TaNb3Se2 (C2/m) by DFT-r2SCAN -> theoretical band gap 0.00 eV
Ba4PdSn11O16 (Pm) by DFT-HSE06 -> theoretical band gap 1.25 eV
anti-CdCl2-type Y2C by r2SCAN+rVV10 -> maximum atomic magnetic moment μ_max 0.02 Bohr magnetons, saturation magnetic polarisation J_s 0.05 T, absolute spin polarisation at the Fermi level 7 %
Pb15Tm8ZnSb8O48(10-1) surface (P1) by DFT-r2SCAN -> surface energy per unit area 0.84 J m⁻²
AgAlP2Se6 (C2) by an optimally tuned hybrid (PBE-based) -> tuned percentage of short-range HF exchange 29.8 %, Wannier spread Ω of the orbital used for tuning 3.07 Å²
Cs2Sb3Te6(130) surface (C2/m) by r2SCAN+rVV10 -> surface energy per unit area 0.30 J m⁻²
ScSbO4 (C2/c) by DFT-HSE06 -> formation energy -2.33 eV/atom
UNb2O7 (Cmcm), neutral missing O atom (v(O)) by DFT-r2SCAN -> vacancy-induced change in total magnetic moment 1.6 Bohr magnetons
PrYMg4 (F-43m) by DFT-r2SCAN (remark: 4f levels left out) -> theoretical band gap 0.00 eV
MgZnS2 (Pna2_1) by DFT-r2SCAN -> volumetric mass density 3.03 g/cm3, energy above the convex hull of competing phases 21 meV atom⁻¹, cohesive energy 3.57 eV/atom
KSrTa2O6(110) surface (P4/mmm) by DFT-PBEsol -> surface energy per unit area 1.15 J m⁻²
NiTeO4(11-1) surface (P2_1/c) by r2SCAN+U+rVV10 -> χ (semilocal DFT) 6.36 eV, ionization potential (semilocal DFT) 8.14 eV
L12 Fe3Ga, neutral missing Fe atom (v(Fe)), iron-rich environment by DFT-r2SCAN -> formation enthalpy 1.70 eV
Magnéli phase V9O17 by r2SCAN+U (remark: the magnetic order is undecided) -> total magnetic moment per atom 0.42 Bohr magnetons per atom
BaAl(BO3)F2 (P-62c) by r2SCAN+U ΔSCF, scaled to measurement -> est. first 4f-to-5d transition energy of Ce(III) in absorption 5.20 eV
In2TeSe2 (I4_1md) by HSEsol -> theoretical lowest direct bandgap 2.18 eV, theoretical fundamental gap including spin–orbit effects 2.00 eV, volumetric mass density 5.03 g/cm3, energy above the convex hull of competing phases 1 meV atom⁻¹
Sr4PdO6 (R-3c) by DFT-HSE06 -> theoretical band gap 3.32 eV
TaRu3 (P-6m2) by DFT-r2SCAN -> shear modulus 60 GPa, Young's modulus E 169 GPa
Sb3AsS6(010) surface (Pmc2_1) by the study of adsorption in HSE06 (starting from r2SCAN+rVV10's structures) -> adsorption energy E_ads of CO calculated with the HSE06 hybrid functional -0.25 eV
Sc10As3Se3 (P-62m) by DFT-r2SCAN -> total magnetic moment per atom 0.00 Bohr magnetons per atom
Ni2MnGe (I4/mmm) by DFT-r2SCAN -> shear modulus 62 GPa, Young's modulus E 165 GPa
Ta3W (Immm) by DFT-r2SCAN -> specific surface energy of the easiest face in its most favourable termination 2.66 J m⁻², Φ (lowest-energy face, lowest-energy termination) 4.93 eV
Li2CuF4 (Pc), (010) surface by DFT-r2SCAN -> ΔE_Cl* (r2SCAN) 1.24 eV
Ti2Co7 (Fmmm) by DFT-r2SCAN -> average vacancy-set energy 1.14 eV